First-principles data

compound; space group; case; experiment; method; result
Zr3B4; Immm, orthorhombic; -; -; PBEsol; formation energy -0.89 eV per atom
KCuTe; P63/mmc, hexagonal; -; -; DD-RSH-CAM; "computed widest gap near the Fermi level 2.155 eV; computed gap between filled and empty levels 2.155 eV"
In2Ga2B4As5P3; P1, triclinic; -; -; MACE-MPA-0+D3(BJ) (machine-learned potential); volume 17.9 Å³ per atom
γ-magnesium orthogermanate; -; copper-on-germanium substitution (CuGe), 25% Cu doping; Mg2GeO4 (spinel, Fd-3m): optical gap = 5.1 eV (film, spectroscopic ellipsometry); HSE06; "computed widest gap near the Fermi level 2.908 eV; computed gap between filled and empty levels 1.399 eV; net spin moment of the cell 3 μB; largest spin moment on one atom 1.143 μB"